Computed values

formula  space group  system  functional  remark  ω_max(Γ) [cm-1]
MoSi2-type AlAu₂  -  -  GGA-PBEsol  without LO-TO splitting  201
PdHf  P4/nmm, No. 129  -  GGA-PBEsol  without LO-TO splitting  159
NiCo₇Ti₄  P2/m, No. 10  at 20 GPa  r²SCAN  without LO-TO splitting  452
Zn₂BeCdS₄  P3m1, No. 156  -  LC-ωPBE  without LO-TO splitting  624